compound; symmetry; case; functional; remark; result
LiTiPt6; P4/mmm, no. 123; -; DFT-r2SCAN; -; volume 14.6 Å³ per atom
C4H11NO2; P21/c, no. 14; at 4.5 GPa; DFT (LDA); -; theoretical band gap 5.23 eV
Na4LiI5; R-3m, no. 166; -; SevenNet-0 (machine-learned potential); -; formation energy -1.37 eV per atom
YAlC; Cmcm, no. 63; -; DFT-PBEsol; -; density of states within about 0.2 eV of the Fermi level 0.140 states/eV per atom
CB4Cl6O; R3m, no. 160; at 0.5 GPa; BEEF-vdW; -; theoretical smallest direct gap 4.241 eV
MgZnSn; P63/mmc; -; DFT-PBEsol; -; bulk modulus 57 GPa
MnTeO3; P21/c; -; DFT-r2SCAN; not the ground state; net magnetic moment 1.00 μB per atom
LuF3; Pm-3m, no. 221; +2.4% uniaxial strain along [001]; HSE06@PBE; -; theoretical band gap 9.12 eV